Computed values

formula	symmetry	case	method	bond length N-Ta (at the defect) [Å]
monoclinic zirconia	No. 14	tantalum on the zirconium site neighboring nitrogen on the oxygen site, q = -1, 4-coordinate O site, point group C1	HSE06 at r2SCAN's lattice	2.110